{"formula": "GeInMoS8Y", "sg": "I-4m2", "xc": "SevenNet-0 (machine-learned potential)", "remark": "doubtful: the cell and its end members may not have kept one structure", "mixing energy relative to Y2GeMoS8 and In2GeMoS8 in the I-4m2 structure [meV/atom]": 78.68}